Calculated properties

formula; case; method; remark; result
diamond:Tl (Fd-3m host, 1.56% Tl occupancy of the C sites, 2.8×10²¹ dopants per cm³); non-SOC calculation, ordered array of neutral impurities, host at its undoped r2SCAN lattice constants; LAK on r2SCAN geometries; "not checked against measurements; the valence band edge is ill-defined"; "calculated mean energy of the majority-spin Tl p level in the gap (above the valence band edge) 0.70 eV; calculated bottom of the majority-spin Tl p level in the gap (above the valence band edge) 0.35 eV; calculated top of the majority-spin Tl p level in the gap (above the valence band edge) 1.07 eV; filling of the majority-spin Tl p level in the gap 100 %; share on Tl of the majority-spin Tl p level in the gap 27 %"
fluorinated (-111) facet of m-HfO2 (θ_F = 18.3 nm⁻²); "surface Hf atom (bonded to 3 O and 4 F, and to N of the adsorbate; 2.2 Å below the adsorbate-free surface's top heavy atom) beside intact adsorbed N2H4, adsorbed at a surface density of 0.76 × 10¹⁴ per cm²"; PBEsol ΔSCF on r2SCAN+rVV10 geometries; "its lab check passed, but had no case like this; the surface is metastable, as it has a lower form; its calibration, in a metal, may not carry over; a bond of the surface opens; less sure for a transition metal in a compound"; core-level Hf 4f7/2 binding energy (from the vacuum level of the adsorbate-free surface, calibrated to one measured line) 24.13 eV
Si-I; gallium substitutional next to a tellurium substitutional, minimum-energy configuration at every charge state; DD-r2SCAN; -; "relaxation volume (charge 0) 14.2 Å³; slope of the formation energy with tensile biaxial strain in the (001) plane (charge 0) -111 meV/%; slope of the formation energy with tensile strain under uniaxial stress along [110] (charge 0, minimum over orientations) -68 meV/%; slope of the formation energy with tensile strain under uniaxial stress along [110] (charge 0, maximum over orientations) -37 meV/%"
dissociation of adsorbed SiBrI2 into adsorbed SiI2 and Br on Mo/Si-terminated tetragonal MoSi2(110); -; optB88-vdW//rev-vdW-DF2; the same calculation in rev-vdW-DF2 missed its lab check; activation barrier from the adsorbed reactant 0.29 eV
Ti(NMe2)4 adsorbed on fluorinated anatase TiO2(101), with 5.2 terminal F and 5.2 bridging F per nm²; coverage 0.86 per nm², intact; rev-vdW-DF2//r2SCAN+rVV10; "not checked against measurements; the gap nearly closes, so it's sensitive to the cell and method"; adsorption energy (negative if bound) -1.46 eV
gaseous AlMe(NMe2); name: (dimethylamido)(methyl)aluminium; G0W0@ωB97X-D3(BJ)//ωB97X-D3(BJ); not checked against measurements; "binding energy of occupied level 13 (counted from the highest, with levels of like energy grouped) 21.9 eV; binding energy of occupied level 14 (counted from the highest, with levels of like energy grouped) 22.7 eV; binding energy of occupied level 15 (counted from the highest, with levels of like energy grouped) 27.2 eV"
bare β-Si3N4 (0001) surface; Ta atom (bonded to 5 N, and to N of the surface) of intact adsorbed Ta(NMe2)5, adsorbed at a surface density of 0.67 × 10¹⁴ per cm²; r2SCAN on r2SCAN+rVV10 geometries; "the surface is metastable, as it has a lower form; at best metastable, as a reacted form is lower; less sure, as electrons probably drifted into a level that the hole pulls down"; "Bader charge of Ta (with the core hole, counting its charge) 2.24 e; adsorbate's gain of Bader electrons with the core hole (which overstates the charge transfer) 0.38"
amorphous In-Ga-Zn oxide (In:Ga:Zn = 2:1:2); "O atom (bonded to 3 In; 2.91 Å from the defect) at an O vacancy with one H 2.2 Å away (charge -1; as H on metal; the missing O was bonded to 3 In and 1 Ga; the metals nearest to the vacant site are Ga at 1.6 Å, In at 2.2 Å, In at 2.5 Å, In at 2.5 Å and Ga at 3.4 Å)"; DFT (r2SCAN); "such values missed their lab check; a learned potential made the glass; it may ionize in a larger cell; metals trap two of the electrons, and in HSE06 such forms are almost never as stable as charge +1"; "quadrupole coupling C_Q of ¹⁷O 6.02 MHz; field-gradient asymmetry η 0.14"
oxygen diffusion along the CSL heterointerface of Mo(110) and N-terminated TaN(0001) in the WC structure; 15:14 coincidence cell, rotation angle 0.4°, TaN strained by 1.4% and -0.7%; DFT (r2SCAN); "this method missed its lab check; an idealized interface; metastable, as the host can rebuild around the defect; the path in the bulk is nearly flat, and its top is unsure"; "activation energy in the easiest direction minus the bulk's 1.90 eV; activation energy in the easiest direction minus the bulk's, plus the segregation energy -0.49 eV"
the transition state of the gas-phase ligand exchange TaCp(CO)4 + AlCl3 → TaCl(CO)4 + AlCpCl2; singlet path, step 1 of 2; ωB97X-D3(BJ); -; "Al-C distance (bond that the reaction forms) 2.08 Å; Al-C Mayer bond order (bond that the reaction forms) 0.64"
thermal ALD of Ru on Ru(0001) from Ru(hfac)2(CO)2, then O3; doses: 10 Pa for 2 s then 100 Pa for 10 s, with 5 s purges, hfac: hexafluoroacetylacetonate; a mean-field microkinetic model on RPBE//rev-vdW-DF2 (worse than guessing on published processes); "this model missed its lab check; the model has no sink for the precursor's carbon, so any that stays limits growth; etching; that may be false, as this functional puts deposition too far uphill; etching may be this functional's error"; net Ru growth per cycle (400 °C) -1.1 atoms/nm²
Al substituting for Hf at the 180° domain wall on (010) in ferroelectric orthorhombic (Pca2_1) HfO2; tetragonal pattern kept, polar layers in register, -1% biaxial strain across the polar axis, charge -1, defect at (0, 0, 0) of the non-polar parent cell, one defect per 53 Å² of wall; LDA on r2SCAN+rVV10 geometries; "not checked against measurements; the wall slides freely from some places; the wall is held partway through a step, so it depends on the defects' spacing; uncorrected for its images' field, which can attract the wall"; binding energy to the wall (positive if they attract) 0.311 eV
the reaction SiH2OC(CF3)(CHC(CF3)(O))* → SiHOC(CF3)(CHC(CF3)(O))* + H* on Ir(100); -; optB88-vdW//rev-vdW-DF2; "the same calculation in rev-vdW-DF2 missed its lab check; no saddle was found on the path"; energy of the proposed path's top above the adsorbed reactant 0.08 eV
amorphous oxide of In and Ga in the atomic ratio 2:1; "O atom (of a hydroxyl; neighbours In at 2.20 Å (which has 6 O), In at 2.20 Å (7 O), In at 2.48 Å (6 O); H at 0.989 Å; 0.99 Å from the defect) at interstitial H (charge +1; as a hydroxyl; nearest metals In at 2.5 Å, In at 2.6 Å, Ga at 2.6 Å, In at 3.0 Å and In at 3.3 Å)"; r2SCAN with a full core hole; "such values missed their lab check; a learned potential made the glass"; "shift of the onset of the O K-edge absorption (relative to the same atom without the defect) 1.89 eV; shift of the centroid of the O K-edge absorption (relative to the same atom without the defect) 0.77 eV"
Ag-substituted polar orthorhombic Hf0.5Zr0.5O2 with Ag on 6.25% of cation sites and 4.69% of the O sites vacant to compensate it; zero external stress, one Hf15Zr15Ag2O61 SQS supercell, one domain, index 1 for the long axis and 3 for the polar axis, pointing along P relative to fluorite; hybrid DFT (HSE06); "not checked against measurements; functionals disagree widely"; "piezoelectric constant d33 -0.2 pm/V; piezoelectric constant d33,f of a clamped film (along c) -0.62 pm/V"
MgAl2O4 spinel; platinum-for-aluminum substitution; DD-RSH-CAM; this charge state isn't settled; "distance from the Pt atom to its nearest neighbour, O (charge -3) 2.00 Å; displacement of the Pt atom from the lattice site (charge -3) 1.07 Å"
H-covered Ge(001)-2×1; "reaction AsH3(g) + H* → AsH2* + H2(g) (exchange with a surface group; the two bonds swap partners) at a surface Sn atom next to Ge, 2.56 nm² cell"; ωB97M-V//r2SCAN+rVV10 with a CCSD(T) cluster correction; not checked against measurements; "activation barrier (from the adsorbed state) 1.89 eV; transition-state energy (relative to the separated reactants) 1.64 eV; reverse barrier (from the adsorbed products) 2.36 eV; overall barrier (largest rise from any state to a later one, desorption included) 1.89 eV"
reaction Rh(MeCp)* → Rh(cyclo[C(CH2)CHCHCHCH])* + H* on Rh(211) precovered with 5.6 O per nm²; 1.07 nm² of surface per periodic cell; harmonic transition-state theory on r2SCAN+rVV10//rev-vdW-DF2; "the same calculation in rev-vdW-DF2 missed its lab check on clean surfaces' barriers; the search may have missed a lower arrangement of the layer; the slab's lower magnetic state isn't used"; "log10 of the forward rate constant in s⁻¹ (200 °C) 5.1; log10 of the forward rate constant in s⁻¹ (300 °C) 6.4; log10 of the forward rate constant in s⁻¹ (400 °C) 7.2; log10 of the backward rate constant in s⁻¹ (300 °C, per site at unit coverages) 3.9"
gaseous Sn(OH)3; name: trihydroxotin; binary-encounter-Bethe (BEB) theory on G0W0 levels//ωB97X-D3(BJ); this method missed its lab check; peak total electron-impact ionization cross section 9.86 Å²
Fd-3m germanium host with titanium impurities at 3.12% occupancy of the Ge site (1.4×10²¹ cm⁻³); periodically doped with neutral impurities, r2SCAN cell parameters from before doping, excluding SOC, CB edge read at the L point; DFT (r2SCAN); not checked against measurements; "shift on doping of the lowest level into which the valence band edge splits -0.293 eV; spectral weight of the lowest level into which the valence band edge splits 76 %; shift on doping of the second-lowest level into which the valence band edge splits 1.798 eV; spectral weight of the second-lowest level into which the valence band edge splits 13 %"
F-43m phase of BP with Sn-for-B substitution at 6.25% of the B positions (doping level 2.7×10²¹ cm⁻³); non-SOC calculation, ordered array of neutral impurities, host at its undoped r2SCAN lattice constants; TASK on r2SCAN geometries; the same calculation in HSE06 missed its lab check; "optical effective mass of the electrons 0.417 m_e; unscreened plasma energy 2.98 eV"
a-As2Se3; reaction As-Se + NH3 → As-NH2 + H-Se of one molecule with one As-Se bond, for cleavage of one 2.43 Å bond chosen for its low transition- and final-state energies, with attack on As bound to 3 Se and the leaving Se bridging 2 As at 91°; r2SCAN+rVV10; "this method missed its lab check on reaction energies; a learned potential made the glass"; "free energy of reaction (each gas at 1 bar, 25 °C) 0.79 eV; free energy of reaction (each gas at 1 bar, 400 °C) 1.34 eV; free energy of reaction (each gas at 1 bar, 900 °C) 2.01 eV"
OOH adsorbed on Mo(110) with a precoverage of 3.6 PF3 nm⁻²; 1.12 nm² of surface per periodic cell; r2SCAN+rVV10//rev-vdW-DF2; "the same calculation in rev-vdW-DF2 missed its lab check on clean surfaces; only a state on top of the layer, and a chemisorbed one may have been missed"; formation energy (against H2O(g) and H2(g)) 4.87 eV
H-terminated 4H-SiC(0001); reaction Cl(g) + H* → HCl(g) (abstraction by a radical) at a surface Si atom, calculated in a cell of 0.98 square nanometers; HSE06-D3(BJ)//r2SCAN+rVV10 with a CCSD(T) cluster correction; "r2SCAN+rVV10 missed its lab check on barriers; no saddle was found"; overall barrier (largest rise from any state to a later one, desorption included) 0.15 eV
amorphous oxide of In and Zn in the atomic ratio 1:2; "O atom (neighbours Zn at 1.92 Å (which has 3 O), Zn at 1.93 Å (4 O), Zn at 1.97 Å (4 O), Zn at 2.13 Å (5 O); 3.31 Å from the defect) at an O vacancy (charge +2; the missing O was bonded to 1 In and 3 Zn; nearest metals Zn at 2.3 Å, In at 2.4 Å, Zn at 2.8 Å, Zn at 2.9 Å and Zn at 3.0 Å), 1 eV smearing, energy calibration from the experimental ZnO peak position"; r2SCAN with a full core hole; "not checked against measurements; a learned potential made the glass"; "peak cross-section of the O K-edge absorption (1st of 3 peaks) 1.00 Mb; peak cross-section of the O K-edge absorption (2nd of 3 peaks) 0.78 Mb; peak cross-section of the O K-edge absorption (3rd of 3 peaks) 0.37 Mb"
reaction SiIOCH3* → SiOCH3* + I* on Si-terminated ZrSi2(021) (axes c < a < b); -; optB88-vdW//rev-vdW-DF2; the same calculation in rev-vdW-DF2 missed its lab check; activation barrier from the adsorbed reactant 0.22 eV
interstitial O near the a-Al2O3/a-InGa3Zn2O8 interface; 5.8 Å from interface 1 on the amorphous InGa3Zn2O8 side, 1 O neighbours at q = +2, 1 Ga, 2 In and 1 Zn neighbours at q = -2; hybrid DFT (HSE06); "one site in one model; a metastable level; the glass itself may hold the carrier; the defect moves or rebonds away from this site; its depth differs with its charge; this method missed its lab check; includes rebonding"; mass-weighted displacement ΔQ between the charge states (0/-1) 15.6 amu^½ Å
wurtzite AlN; silicon-for-aluminum substitution next to a nitrogen vacancy, charge -3, spin 1/2, about Cs symmetry, nucleus: Si with 3 Al at 2.32 to 2.35 Å and 2 N at 2.65 to 2.66 Å, part of the defect and with the most spin; PBEsol on HSE06 geometries; -; net spin on the atom (in its Voronoi cell) 0.360 electrons
metal-insulator-metal stack (amorphous HfO2, Ti3AlC(001) electrodes); "interstitial O (1.8 Å into the amorphous HfO2 from the electrode's outer plane; nearest its centre are O at 0.0 Å, Al at 1.8 Å and Hf at 2.0 Å) in a stack"; PBEsol on r2SCAN geometries; "atoms' shifts narrowly missed their lab check; one small model of the interface; the stack's own moments are left out"; "initial-state Ti 2p binding-energy shift caused by the defect (one atom 3.6 Å from the defect's centre) -0.02 eV; initial-state Hf 4f binding-energy shift caused by the defect (one atom 3.7 Å from the defect's centre) 0.15 eV; initial-state Ti 2p binding-energy shift caused by the defect (one atom 3.8 Å from the defect's centre) 0.02 eV"
shorted metal-ferroelectric-metal structure of Pca2_1 Hf0.5Zr0.5O2(001) with Ta(110) as top and bottom electrodes; 8 cation planes thick, ordered alloy, bcc Ta strained to fit the film, abrupt single-domain model, polarization counted from cubic fluorite, polarized from bottom to top, with one O moved from the film's outermost layer into the electrode at the bottom interface, one per 79 Å², neutral cell; r2SCAN+rVV10; this method missed its lab check; energy to move that O into the electrode 0.88 eV
W substituting for Al at the Σ5 (310)[001] symmetric tilt grain boundary in θ-CuAl2; 1.1 solutes per nm² of boundary; r2SCAN + Landauer transport; "this method missed its lab check on pure metals' clean boundaries; may include another fault beside the boundary; may not be converged"; "specific resistance added to the clean boundary's 0.268 fΩ m²; specific resistance 0.770 fΩ m²; mean electron reflection probability 41.6 %; Landauer conductance per area 0.5405 ×10¹⁵ S/m²"
Co(CH3C(O)CC(CH3)O)(acac) adsorbed on Co/Si-terminated CoSi2(110); acac: acetylacetonate; RPBE//rev-vdW-DF2; the same calculation in rev-vdW-DF2 missed its lab check; formation energy (against Co(s), CH4(g), H2O(g) and H2(g)) 13.34 eV